| compound | space group | method | remark | ratio of the largest to the smallest principal lattice thermal conductivity at 300 K calculated with the HSE06 hybrid functional | κ_L along the lowest-κ_L direction (HSE06, 300 K) [W/(m·K)] | average lattice thermal conductivity at 300 K from the Boltzmann transport equation (HSE06) [W/(m·K)] |
|---|---|---|---|---|---|---|
| triclinic V4O7F5 | P1 | Boltzmann equation in the hybrid HSE06 | without scattering by spins | 1.45 | 2.19 | 2.76 |
| monoclinic Sr2GdRuO6 | P21/c | Boltzmann equation in the hybrid HSE06 | without scattering by spins | 1.19 | 2.49 | 2.72 |
| trigonal Cd2MnTe3 | P3m1 | Boltzmann equation in the hybrid HSE06 | without scattering by spins | 1.16 | 5.40 | 5.97 |
| orthorhombic Sr2GaN | Pnma | Boltzmann equation in the hybrid HSE06 | without scattering by electrons; metallic, and in good metals electrons carry most of the heat; the lattice part leaves out scattering by electrons, so may be too high | 1.37 | 1.47 | 1.65 |